Simulation summary

trigonal ordered Ga0.5Al0.5N [P3m1, No. 156], (0001) in-plane biaxial strain of +3%, no out-of-plane cell relaxation
functional: GW (G0W0 from PBEsol)
computed smallest direct gap: 3.334 eV